Computed values

| formula | case | functional | remark | result |
|---|---|---|---|---|
| bare tungsten(110) | reaction MoOF4 → MoF4* + O* at a full inhibitor layer of bis(dimethylamino)dimethylsilane (bound by SiMe2(NMe2)2 → SiC4H12N* + C2H6N*; 1.3 per nm²), surface cell area 1.48 nm², p = 10 Pa | transition-state theory on rev-vdW-DF2//r2SCAN+rVV10 | not checked against measurements; from a constrained structure, not a true saddle; the top may be a constrained point on the way into the layer; with estimated vibrations | log10(k_−1/s⁻¹) for the reverse step at 400 °C 1.6 |
| clean TiN(100) surface | reaction TiBr4 → TiBr3* + Br* at a full inhibitor layer of butanethiol (bound by BuSH → C4H9S* + ½ H2; 5.6 per nm²), less one molecule per cell,, surface cell area 1.78 nm², p = 10 Pa | transition-state theory on r2SCAN+rVV10 | not checked against measurements; an unconfirmed saddle; other bonds change too; the inhibitors move aside, over an unknown barrier; the reference layer relaxed to a lower form; with estimated vibrations | log10(k_−1/s⁻¹) for the reverse step at 400 °C 3.7 |
| amorphous HfO2 with 6.7 OH per nm² | reaction [C4H9S]* + HfCp(OMe)3 → OMe* + [C4H9S]Hf(C5H5)(OMe)2 (HfCp(OMe)3 = (cyclopentadienyl)trimethoxohafnium) at a full inhibitor layer of butanethiol (bound by BuSH + OH* → C4H9S* + H2O; 3.3 per nm²), 1.19 nm² cell, gas at 10 Pa | transition-state theory on optB88-vdW//r2SCAN+rVV10 | not checked against measurements; from a constrained structure, not a true saddle; in the adsorbed product the ligand only bridges to the surface; one patch of a glass that a learned potential made; with estimated vibrations | log10(k_−1/s⁻¹) for the reverse step at 250 °C 12.1 |
| bare molybdenum(110) | reaction 2 SiC4H11O3* → Si2C4H13O6* + C4H9* at a full inhibitor layer of butyltrihydroxysilane (bound by Si(nBu)(OH)3 → SiC4H11O3* + ½ H2; 5.2 per nm²), cell footprint 1.54 nm² | transition-state theory on r2SCAN+rVV10 | this method missed its lab check on layers' densities and losses; from a constrained structure, not a true saddle; the products may lie far above their lowest places; with estimated vibrations | log10(k_−1/s⁻¹) for the reverse step at 250 °C 6.7 |
| wurtzite CoO(0001) with 5.7 bridging OH per nm² (a model of cobalt's native oxide) | reaction C6H11O* + H2O → C6H12O + OH* at a full inhibitor layer of 3-hexyne (bound by hexyne + H* → C6H11*; 2.8 per nm²), 1.40 nm² cell, gas at 10 Pa | transition-state theory on HSE06-D3(BJ)//r2SCAN+rVV10 | r2SCAN+rVV10 missed its lab check on layers' densities and losses; a higher saddle may lie on the way; the top comes before the co-reactant splits | log10(k_−1/s⁻¹) for the reverse step at 250 °C 9.9; log10 of the reaction probability per surface collision at 250 °C -9.5 |
| bare ruthenium(0001) | reaction C3H4F3S* → C3H4F3* + S* at a full inhibitor layer of CF3C2H4SH (bound by CF3C2H4SH → C3H4SF3* + ½ H2; 5.7 per nm²), cell footprint 1.57 nm² | transition-state theory on r2SCAN+rVV10 | this method missed its lab check on layers' densities and losses; the products may lie far above their lowest places; with estimated vibrations | log10(k_−1/s⁻¹) for the reverse step at 250 °C 8.3 |